Calculated properties

We ran rev-vdW-DF2 on LuSBr (Pmmn) and found that its volume per atom is 27.5 Å³ per atom.

When LiAlTi2O6 (Pmm2) is calculated with DFT-PBE, the volume per atom is 13.3 Å³ per atom.